Computed values

In the lab, WS2 (molybdenite, P63/mmc) shows a density of 7.7325 g/cm³ (299 K, X-ray diffraction). We ran r2SCAN+rVV10 on WS2 [P-6m2, no. 187] (remark: elastically unstable) and found that its mass density is 6.93 g/cm³.